Computed values

cubic FeMnCrSb (F4̄3m, cubic)
functional: r2SCAN
interband ε_2 at 0.5 eV: 21
interband ε_2 at 0.75 eV: 13
interband ε_2 at 1 eV: 11
interband ε_2 at 1.25 eV: 19
interband ε_2 at 1.5 eV: 28
interband ε_2 at 2 eV: 19